Simulation summary

* ZnTe, +3% shear strain between [001] and [110]: optB88-vdW strain energy 2.152 meV per atom, shear component of the stress tensor 0.748 GPa
* zinc-blende HgSe, +1% biaxial strain in the (110) plane: BEEF-vdW strain energy 1.074 meV per atom, mean in-plane stress σ∥ (positive = tensile) 0.559 GPa
* YAP (AlYO₃), +2.4% uniaxial strain along [100]: SevenNet-l3i5 (machine-learned potential) strain energy 3.948 meV per atom, uniaxial stress (tension positive) 5.021 GPa
* Bi₄O₇ (space group P1̄), +1.5% biaxial strain in the (100) plane: SevenNet-l3i5 (machine-learned potential) strain energy 3.282 meV per atom, mean in-plane stress σ∥ (positive = tensile) 2.082 GPa
* SnSi₂ (space group I4₁/amd), -2.25% biaxial strain in the (001) plane, other dimensions held: PBEsol strain energy 13.22 meV per atom, mean in-plane stress σ∥ (positive = tensile) -4.042 GPa
* CdSnGeZnO₄ (space group Pm), +3% shear strain between [010] and [001]: r2SCAN strain energy 0.836 meV per atom, shear component of the stress tensor 0.613 GPa
* Al₂PtNb (space group P4/mmm), +1.5% uniaxial strain along [001]: SevenNet-l3i5 (machine-learned potential) strain energy 0.588 meV per atom, uniaxial stress (tension positive) 0.835 GPa
* La2Zn2PSbO2 (space group P4mm), +1.5% uniaxial strain along [100]: PBEsol strain energy 1.663 meV per atom, uniaxial stress (tension positive) 1.894 GPa
* AgPbSeF (space group P4/nmm), -1.5% biaxial strain in the (001) plane, other dimensions held: r2SCAN+rVV10+SOC strain energy 4.739 meV per atom, mean in-plane stress σ∥ (positive = tensile) -2.649 GPa
* AlGaIn₂N₄ (space group P4̄2m), -2% biaxial strain in the (001) plane: GFN1-xTB (tight binding) strain energy 4.086 meV per atom, mean in-plane stress σ∥ (positive = tensile) -2.277 GPa
* AlSc₂N₃ (space group I4/mmm), -1% biaxial strain in the (001) plane: TM strain energy 3.184 meV per atom, mean in-plane stress σ∥ (positive = tensile) -4.506 GPa
* Sn₂Pb₂S₃Se (space group R3̄m), -4.5% uniaxial strain along [0001], other dimensions held: MACE-MPA-0 (machine-learned potential) strain energy 11.14 meV per atom, uniaxial stress (tension positive) -2.966 GPa
* Zn₂MgSeTe₂ (space group P3m1), +2.4% uniaxial strain along [0001]: revTPSS strain energy 2.843 meV per atom, uniaxial stress (tension positive) 1.693 GPa
* GaAlCdSe₃Te (space group P1), +3% biaxial strain in the (100) plane, other dimensions held: PET-MAD-S 1.6+D3(BJ) (machine-learned potential) strain energy 13.53 meV per atom, mean in-plane stress σ∥ (positive = tensile) 2.462 GPa
* wurtzite CdS, -1% uniaxial strain along [0001]: AM05 strain energy 0.615 meV per atom, uniaxial stress (tension positive) -0.654 GPa
* Rb2BiSbO4 (space group C2), +3% uniaxial strain along [100]: PBEsol strain energy 1.884 meV per atom, uniaxial stress (tension positive) 0.959 GPa